Formula, Symmetry, Case, Theory, Remark, Result
ordered In₀.₅Ga₀.₅Sb, "I4̄2d, tetragonal", -, PBEsol, -, compression modulus 47 GPa
ordered In₀.₃₇₅Ga₀.₆₂₅Sb, "Pmm2, orthorhombic", -, B1WC, "doubtful: differences from other cells or methods may come from unequal k-meshes, smearings or other settings", computed width of the largest electronic gap close to E_F 0.560 eV; computed energy gap between occupied and unoccupied states 0.560 eV
Hf₄Zr₂GaBi₂, "Amm2, orthorhombic", -, rev-vdW-DF2, -, computed band gap 0.00 eV
Ca₂Mg₅Y, "I4/mmm, tetragonal", "neutral interstitial hydrogen, 32 atoms per supercell, pure elements as reference", MACE-MPA-0 (machine-learned potential), -, energy of formation -0.60 eV
Al5In3Sb4As4, Cm, -, SCAN, doubtful: it includes the strain energy of another functional's geometry, ΔH_f -0.15 eV atom⁻¹
Rh2InSi, P4/mmm, "neutral Si-on-In antisite, 32-atom cell", PBEsol, -, density of states N(E) averaged over approximately E_F ± 0.4 eV 0.365 states/eV per atom
B11 TiAu, -, "substitutional lithium on the titanium site, sublattice concentration 1/16", HSE06, doubtful: it includes the strain energy of another functional's geometry, energy of substitution 1.57 eV
Rb2CaSn2Se4, C2/m, -, r2SCAN, -, volume per atom 32.2 Å3/atom
FeRhS₄(010), "P2₁/c, monoclinic", 11.0 Å thick, r2SCAN+rVV10, -, valence band maximum below the vacuum level 5.00 eV
NiPbF6, R-3, -, PBEsol, -, largest local spin magnetic moment μ_spin 1.635 Bohr magnetons
PdNiIn₃(101̄0), "P3̄m1, trigonal", 11.5 Å thick, HSEsol, -, work function φ 4.49 eV
SrAl₆, "P4/mmm, tetragonal", -, rSCAN, -, density of states N(E) averaged over approximately E_F ± 0.4 eV 0.286 states/eV per atom
HfTi2N, Cmmm, "(100) surface, 4.6 Å film", r2SCAN+SOC, -, density of states N(E) averaged over approximately E_F ± 0.2 eV 1.278 states/eV per atom
TaMo₃CN₃, "P3m1, trigonal", "substitutional silicon on the carbon site, sublattice concentration 1/4", r2SCAN, -, energy of substitution 2.95 eV
NiYb, Pnma, "(010) surface, 5.8 Å film", HSE06, doubtful: it includes the strain energy of another functional's geometry, specific surface energy 0.99 J/m^2
Ca2SnS3O, Pmc21, -, MACE-MPA-0 (machine-learned potential), -, volume per atom 21.2 Å3/atom
Ti4NiZn, P4/mmm, "(110) surface, 8.4 Å film", LDA, doubtful: it includes the strain energy of another functional's geometry, specific surface energy 2.42 J/m^2
SrCa₅Te₆, "C2/m, monoclinic", "substitutional bismuth on the tellurium site (site 1 of 2), sublattice concentration 1/18", r2SCAN+SOC, doubtful: it includes the strain energy of another functional's geometry, energy of substitution 2.71 eV
Au₆Cu₅In(001), "P2/m, monoclinic", 6.6 Å thick, PBEsol, doubtful, density of states N(E) averaged over approximately E_F ± 0.2 eV 0.461 states/eV per atom
Li₃LaAt₆, "C2, monoclinic", "neutral astatine monovacancy (site 3 of 3), 30-atom simulation cell", r2SCAN+D4, -, net spin magnetic moment per cell 1 Bohr magnetons; largest local spin magnetic moment μ_spin 0.314 Bohr magnetons
LiSc₂RuO₆, "P2₁/c, monoclinic", "substitutional zirconium on the scandium site, sublattice concentration 1/8", PBEsol, not the ground state, energy of substitution -0.75 eV
ordered CdSe₀.₅S₀.₅, "Pmc2₁, orthorhombic", -, PBEsol, -, CBM effective mass 0.08 m₀
Al₂B₄N₃P₃, "C222, orthorhombic", "neutral nitrogen monovacancy (next to 2 B), 48-atom simulation cell", revTPSS, doubtful, net spin magnetic moment per cell 0.000 Bohr magnetons; largest local spin magnetic moment μ_spin 0.000 Bohr magnetons
YLu₃Sc₄In₂N₁₀, "C2, monoclinic", -, r2SCAN, -, ΔH_f -1.68 eV atom⁻¹
La₂PdGe₂, "C2/m, monoclinic", "neutral interstitial hydrogen, 30 atoms per supercell, pure elements as reference", PET-MAD-S 1.6 (machine-learned potential), -, energy of formation -0.65 eV
Li₂ScMnSe₄, "P2/m, monoclinic", "substitutional arsenic on the selenium site (next to 3 Li, 2 Mn and 1 Sc), sublattice concentration 1/16", PBEsol, -, density of states N(E) averaged over approximately E_F ± 0.4 eV 0.226 states/eV per atom; electron spin polarization in an energy window around E_F 68.15 %; net spin magnetic moment per cell 15 Bohr magnetons; largest local spin magnetic moment μ_spin 3.841 Bohr magnetons
Hf₂PtSi₃, "Fmmm, orthorhombic", -, HSE06, doubtful: it includes the strain energy of another functional's geometry, ΔH_f -0.77 eV atom⁻¹
SrRh2P2, I4/mmm, "neutral P interstitial, 25-atom cell, from the pure elements", SevenNet-l3i5 (machine-learned potential), -, energy of formation 1.03 eV
Si₄C(101), "I4₁/amd, tetragonal", 10.4 Å thick, r2SCAN, -, ⟨d_NN⟩ 2.064 Å; separation of the film's two opposite outermost atomic planes 9.470 Å; separation of the closest pair of atoms 1.831 Å
Sc₂PBi, "P6₃/mmc, hexagonal", "substitutional antimony on the bismuth site, sublattice concentration 1/8", HSE12s, -, density of states N(E) averaged over approximately E_F ± 0.4 eV 0.266 states/eV per atom
La₅CoSn, "P4/mmm, tetragonal", "substitutional nickel on the cobalt site, sublattice concentration 1/4", PBEsol, -, energy of substitution -0.31 eV
Ti4Au4Al3Tl, P-43m, -, PBEsol, -, extraordinary minus ordinary refractive index 0.000